{"formula": "CrSnSbO6", "sg": "P4_2nm", "case": "neutral missing O atom (v_O)", "xc": "r²SCAN+U", "vacancy-induced Δμ_tot [μB]": 0.00}
{"formula": "vanadium carbide V4C3", "sg": "Cmmm", "case": "H in an interstitial position (H_i)", "xc": "DFT (r2SCAN)", "change in total magnetic moment of the cell on adding one H atom [μB]": 0.00}